Crystal	Symmetry	System	Theory	Remark	Result
protolytic elimination of HF from MoF6 + N2H4 to form Mo(NH2NH)F5 in the gas phase	-	-	transition-state theory with Eckart tunneling on ωB97M-V//ωB97X-D3(BJ)	this method missed its lab check on rates	log10 k_HPL at 100 °C (k in cm³/molecule/s) -19.0; log10 k_HPL at 200 °C (k in cm³/molecule/s) -18.0; log10 k_HPL at 300 °C (k in cm³/molecule/s) -17.2; log10 k_HPL at 400 °C (k in cm³/molecule/s) -16.7
reaction 15/16 Mo3Si(s) + SiH3Cl(g) → 9/16 Mo5Si3(s) + 1/4 SiCl4(g) + 3/2 H2(g)	-	-	r²SCAN+rVV10//rev-vdW-DF2	not checked against measurements	reaction energy (electronic) -0.75 eV; Δ_rG at 200 °C, p_i = 1 bar for every gas -1.09 eV; Δ_rG at 300 °C, p_i = 1 bar for every gas -1.15 eV; Δ_rG at 400 °C, p_i = 1 bar for every gas -1.21 eV
HfZrO4	Pc	W on Hf's site, net spin 1 μB at charge -3 and 0 μB at charge -4	HSE	the host also self-traps holes; such energies were too low in their lab check	E_em for hole capture at q = -4 (vertical, if radiative) 4.19 eV
diamond cubic silicon	-	Sc on a lattice site (Sc_Si), net magnetization 1 μB (q = 0), 0 μB (q = -1)	DD-r²SCAN	other motions may carry the capture; from an extrapolated curve; such barriers missed their lab check, and real ones can be far lower	Marcus barrier for electron capture in charge state 0 0.37 eV
lanthanum-doped Hf0.5Zr0.5O2, monoclinic P21/c polymorph, 6.25% cation-site substitution, 1.56% of O sites vacant as compensation	-	epitaxially strained to the (001) plane of the polar phase at 0% biaxial strain, in its own lowest-energy orientation, single Hf15Zr15La2O63 SQS	HSE06 on r²SCAN+rVV10 geometries	not checked against measurements	computed band gap (counting any defect levels) 5.07 eV
near-interface interstitial H atom in the Al2O3-on-Al0.25Ga0.75N(0001) stack	-	5.0 Å into the Al0.25Ga0.75N from interface 2, the N face, (000-1), of Al0.25Ga0.75N against Al2O3, bonded to 1 Ga + 1 N at charge +1, bonded to 1 Al + 2 Ga at charge -1	r²SCAN	one site in one model; shallow levels aren't counted	stable charge state q at E_F = E_V (Al0.25Ga0.75N) 1 e; lowest-energy charge state with the Fermi level at the Al0.25Ga0.75N CBM -1 e
acac(ads) → CH3CCHC(CH3)O(ads) + O(ads) on RhAl(110) with mixed Al/Rh termination	-	acac: acetylacetonate	rev-vdW-DF2	this method missed its lab check	energy barrier for the surface reaction from the adsorbed initial state 0.39 eV
a free-standing (010) film of 6 cation layers cut from polar orthorhombic (Pca21) ZrO2	-	polar axis c, 1×2 cell, bare	r²SCAN+rVV10	not checked against measurements	bond length averaged over cation layer 1 counting inward from the surface with the higher vacuum level E_vac 2.063 Å; bond length averaged over cation layer 2 counting inward from the surface with the higher vacuum level E_vac 2.154 Å; bond length averaged over cation layer 3 counting inward from the surface with the higher vacuum level E_vac 2.165 Å; bond length averaged over cation layer 4 counting inward from the surface with the higher vacuum level E_vac 2.146 Å; bond length averaged over cation layer 5 counting inward from the surface with the higher vacuum level E_vac 2.143 Å; bond length averaged over cation layer 6 counting inward from the surface with the higher vacuum level E_vac 2.088 Å
a-InGaZnO4 (cooling rate 270 K/ps)	-	O atom (bonded to 2 In, 1 Ga and 1 Zn at 1.87 to 2.32 Å), pristine structure from quench run 2	r²SCAN with semicore states	such values missed their lab check; a learned potential made the glass	¹⁷O C_Q 2.58 MHz
amorphous indium gallium zinc oxide with an atomic ratio of In:Ga:Zn = 2:1:2	-	O atom (bonded to 1 In, 1 Ga and 2 Zn at 1.85 to 2.38 Å), pristine structure from quench run 1	r²SCAN	such values missed their lab check; a learned potential made the glass	¹⁷O C_Q 2.63 MHz; asymmetry parameter η of the electric field gradient tensor 0.23
Sc adatom on a free-standing graphene sheet with a C monovacancy edged by 3 N dopants, one on each rim site	-	-	rev-vdW-DF2 on r²SCAN+rVV10 geometries	the same calculation in r2SCAN+rVV10 missed its lab check; the saddle is unconfirmed; an electronic state is unsure	energy of the transition state for crossing the sheet, with the free atom as zero -3.92 eV; E_TS for penetration vs. adatom on the pristine sheet -2.37 eV
SiH3SiH adsorbed on Ni-terminated δ-Ni2Si(100) (axes b < a < c)	-	-	r²SCAN+rVV10//rev-vdW-DF2	the same calculation in rev-vdW-DF2 missed its lab check	reaction energy of formation from gaseous SiH4 and gaseous H2 -2.69 eV
wurtzite GaN	P63mc	Fe on Ga's site, neutral, 5 unpaired electrons, 1e20 defects/cm³	PBEsol (partly with r²SCAN force constants) + T-matrix and Boltzmann transport	the same calculation in r2SCAN missed its lab check; leaves out scattering by the defect's spin or reorientation	κ_lat perpendicular to c at 300 K 200 W m⁻¹ K⁻¹; κ_L ∥ c at 300 K 198 W m⁻¹ K⁻¹
antipolar Pbca polymorph of ZrO2 co-substituted with aluminum (6.25% of metal sites) and scandium (6.25% of metal sites) and compensated by oxygen vacancies (3.12% of oxygen sites)	-	stress-free, Zr28Al2Sc2O62 SQS supercell, one configuration	r²SCAN+rVV10	not checked against measurements	min(a_pc, b_pc, c_pc) 5.033 Å; second-longest pseudocubic lattice parameter 5.065 Å; longest pseudocubic axis 5.204 Å
β-gallium oxide	No. 12	Mg substituting for Ga (Mg_Ga), charge +1, spin 1, on the Ga site with 6 O at a mean 2.00 Å, about C1 symmetry, nucleus: Mg with 6 O at 1.99 to 2.15 Å, part of the defect, 2.15 Å from the atom with the most spin	HSE	the isotropic part lacks core polarization	principal value of A(²⁵Mg) with the lowest magnitude 1.43 MHz; intermediate-magnitude principal value of the ²⁵Mg hyperfine tensor 1.55 MHz; largest-magnitude principal value of the ²⁵Mg hyperfine tensor 1.84 MHz
Zr5Al3C	No. 193	at the r2SCAN equilibrium geometry	r²SCAN	-	resistivity–mean free path product for transport along a, constant-λ approximation 41.9 ×10⁻¹⁶ Ω m²; ρλ along the c axis at constant λ 7.20 ×10⁻¹⁶ Ω m²; ρ·λ (constant-MFP model, with ρ taken as 3/Tr σ) 16.1 ×10⁻¹⁶ Ω m²